DFT results

the gas-phase reaction Y(nPr)3 → Y(nPr)2 + nPr was studied in PBE0-D3(BJ), where its R(Y-C_LG) in the reactant, LG = leaving group equals 2.350 Å, its total Wiberg-Mayer bond order to the leaving ligand equals 0.71, its relaxed force constant of the dissociating bond equals 145 N/m, its q$_{Bader}$(leaving ligand) in the reactant equals -0.65 e and its D$_e$ to unrelaxed fragments equals 316 kJ/mol.

the gas-phase reaction YMe3 → YMe2 + Me was studied in PBE0-D3(BJ), where its R(Y-C_LG) in the reactant, LG = leaving group equals 2.338 Å, its total Wiberg-Mayer bond order to the leaving ligand equals 0.81, its relaxed force constant of the dissociating bond equals 141 N/m, its q$_{Bader}$(leaving ligand) in the reactant equals -0.67 e and its D$_e$ to unrelaxed fragments equals 313 kJ/mol.